Calculated properties

[r2SCAN] AuNiF (Cmc21, orthorhombic): principal EFG component V_zz at the Au site = 34.1 ×10²¹ V/m², (V_xx − V_yy)/V_zz at the Au site = 0.45
[r2SCAN] AuPd2W (P4/mmm, tetragonal): principal EFG component V_zz at the Au site = 12.2 ×10²¹ V/m², (V_xx − V_yy)/V_zz at the Au site = 0.00, Au quadrupolar coupling magnitude = 161 MHz, highest NQR transition frequency for Au = 80.6 MHz
[r2SCAN+U] GaCrIrO6 (P42nm): principal EFG component V_zz at the Ir site = -33.7 ×10²¹ V/m², (V_xx − V_yy)/V_zz at the Ir site = 0.76, Ir quadrupolar coupling magnitude = 665 MHz, highest NQR transition frequency for Ir = 363 MHz
[r2SCAN] Ga2Pt2MgCa (P-3m1, trigonal): principal EFG component V_zz at the Pt site = 16.0 ×10²¹ V/m², (V_xx − V_yy)/V_zz at the Pt site = 0.00
[r2SCAN] IrRh3Ni (P-1, triclinic): principal EFG component V_zz at the Ir site = 2.70 ×10²¹ V/m², (V_xx − V_yy)/V_zz at the Ir site = 0.78
[r2SCAN] Hg3Na4CsF12 (Im-3, cubic): principal EFG component V_zz at the Hg site = 44.3 ×10²¹ V/m²
[r2SCAN] AuMgSrGe2 (I-4m2, tetragonal): principal EFG component V_zz at the Au site = -5.63 ×10²¹ V/m², (V_xx − V_yy)/V_zz at the Au site = 0.00, Au quadrupolar coupling magnitude = 74.5 MHz, highest NQR transition frequency for Au = 37.3 MHz
[r2SCAN] OsPr3O7 (Cmcm, orthorhombic): principal EFG component V_zz at the Os site = 18.5 ×10²¹ V/m², (V_xx − V_yy)/V_zz at the Os site = 0.23, Os quadrupolar coupling magnitude = 386 MHz, highest NQR transition frequency for Os = 195 MHz
[r2SCAN] AuMg5 (Cmmm, orthorhombic): principal EFG component V_zz at the Au site = 6.03 ×10²¹ V/m², (V_xx − V_yy)/V_zz at the Au site = 0.18, Au quadrupolar coupling magnitude = 79.7 MHz, highest NQR transition frequency for Au = 40.1 MHz
[r2SCAN] IrRh3La2Ge4 (P-4m2, tetragonal): principal EFG component V_zz at the Ir site = -6.71 ×10²¹ V/m², (V_xx − V_yy)/V_zz at the Ir site = 0.00
[r2SCAN] IrW2Ta3 (P4/mmm, tetragonal): principal EFG component V_zz at the Ir site = -25.4 ×10²¹ V/m², (V_xx − V_yy)/V_zz at the Ir site = 0.00, Ir quadrupolar coupling magnitude = 502 MHz, highest NQR transition frequency for Ir = 251 MHz
[r2SCAN] Ir2NaRb3O9 (P63/mmc, hexagonal): principal EFG component V_zz at the Ir site = -4.66 ×10²¹ V/m², (V_xx − V_yy)/V_zz at the Ir site = 0.00